Calculated properties

## Cl_O in the TiN(001)/m-HfO$_2$(010)/TiN(001) stack, in m-HfO$_2$, 10.3 Å from the outermost atomic plane of the electrode at interface 1, coordinated by 3 Hf, 9.4×10¹³ cm⁻²
HSE results
remark: one site in one model
defect charge state with E$_F$ aligned to the electrode Fermi level: 1 e
Bader electron transfer from the defect to the electrode: 0.47
nearest-neighbor distance of the Cl atom, to Hf: 2.39 angstrom
Bader effective charge of the Cl atom (negative = electrons gained): -0.69 e